Computed values

harmonic transition-state theory on r2SCAN+rVV10//rev-vdW-DF2 predicts that the reaction MoO(CH3)Cl3* + H* → MoOCl3* + CH4* on the Mo(111) surface (remark: the same calculation in rev-vdW-DF2 missed its lab check on barriers; only an estimate, as no saddle converged; a reactant or product has no intact minimum; further bonds break past the saddle) has a log10 of the forward rate constant in s⁻¹ (200 °C, per site at unit coverages) of 11.4, a log10 of the forward rate constant in s⁻¹ (300 °C, per site at unit coverages) of 11.9 and a log10 of the forward rate constant in s⁻¹ (400 °C, per site at unit coverages) of 12.2.
harmonic transition-state theory on r2SCAN+rVV10//rev-vdW-DF2 predicts that cyclo[C(C(C)(CH2))CHCHCCHCH](ads) → cyclo[C(C(C)(CH))CHCHCCHCH](ads) + H(ads) on Ru(10-11) (remark: the same calculation in rev-vdW-DF2 missed its lab check on barriers) has a log10 of the forward rate constant in s⁻¹ (200 °C) of 6.1, a log10 of the forward rate constant in s⁻¹ (300 °C) of 7.4, a log10 of the forward rate constant in s⁻¹ (400 °C) of 8.3 and a log10 of the backward rate constant in s⁻¹ (300 °C, per site at unit coverages) of 5.3.